First-principles data

At the HSE06 level, MnBrF (P21/m) shows a computed layer band gap of 4.91 eV.